Computed values

| Compound | Symmetry | System | Functional | Remark | Result |
|---|---|---|---|---|---|
| TaWMo₂S₈ | P3m1 | - | rev-vdW-DF2 | - | N(E) within ~0.4 eV of EF 0.188 states/eV per atom |
| ordered Ge₀.₂Si₀.₈C | R3m | - | PBE0@PBE | - | theoretical maximum gap around the Fermi energy 3.100 eV; theoretical gap between the highest occupied and lowest unoccupied levels 3.100 eV |
| InGa₂PAs₂ | P3m1 | (11-20) face, d_slab = 10.3 Å | DFT-PBE | - | average nearest-neighbor distance ⟨dNN⟩ 2.468 angstrom; film thickness t from the outermost nuclear positions 9.232 angstrom; min. internuclear distance 2.371 angstrom |
| cubic cesium hexabromostannate | - | (111) face, d_slab = 6.2 Å | PET-OMat-S (machine-learned potential) | - | surface energy σ 0.0 J/m² |
| Ga3Al5P4Sb4 | R3m | - | DFT (LDA) | - | theoretical gap between the highest occupied and lowest unoccupied levels 0.000 eV |
| WMoSe₂Te₂ | P3m1 | S replacing Se (S(Se)) (next to 3 Mo), site fraction 1/8 | DFT-r2SCAN | doubtful: it includes the strain energy of another functional's geometry | substitution energy -0.3 eV |
| Co₃Ni₂Si₁₀ | P-1 | Fe replacing Ni (Fe(Ni)), site fraction 1/4 | DFT (LDA) | - | substitution energy 0.2 eV |
| ordered Sn₀.₅Si₀.₅O₂ | P2₁ | - | DFT (LDA) | doubtful | harmonic mean of the directional hole effective masses 5.341 mₑ |
| rutile germanium dioxide | P4₂/mnm | neutral Ge vacancy (V(Ge)), 48-atom supercell | DFT-r2SCAN | - | total magnetic moment per cell 4 μB; maximum site-projected spin moment 0.450 μB |
| HfSSe | - | neutral Se vacancy (V(Se)) in a sheet, 36-atom supercell | DFT-PBEsol | - | out-of-plane distance between the outermost atoms 3.228 angstrom; average outward displacement of the defect's nearest neighbors 0.359 angstrom; max. displacement of host atoms 0.361 angstrom |
| Ag₂Cu₂Al | I4mm | - | DFT-PBEsol | - | N(E) within ~0.2 eV of EF 0.260 states/eV per atom; Hill shear modulus 38.15 GPa; Hill-averaged Young's modulus 104.2 GPa; elastic constant C11 154.5 GPa; elastic constant C12 111.1 GPa; elastic constant C13 123.4 GPa |
| tungsten tetraboride | Immm | neutral B vacancy (V(B)), 40-atom supercell | DFT-PBEsol | - | N(E) within ~0.4 eV of EF 0.175 states/eV per atom |
| tin carbide | P6₃mc | neutral Sn vacancy (V(Sn)) (site 2 of 2), 32-atom supercell | DFT-HSE06 | doubtful: the moment doesn't fit the electron count, so bands are partly filled on this k-mesh | theoretical maximum gap around the Fermi energy 0.275 eV; theoretical gap between the highest occupied and lowest unoccupied levels 0.000 eV; total magnetic moment per cell 1.498 μB; maximum site-projected spin moment 0.390 μB |
| strontium sulfide | - | slab model of the (110) surface, slab thickness of about 8 Å | optB88-vdW | - | conduction band minimum below the vacuum level 2.3 eV |
| W₂MoS₄Se₂ | - | 2D sheet | WC | - | conduction band minimum below the vacuum level 4.0 eV |
| Li₂Sr₂CTe | Pmn2₁ | (100) face, d_slab = 8.2 Å | DFT (LDA) | - | conduction band minimum below the vacuum level 2.5 eV |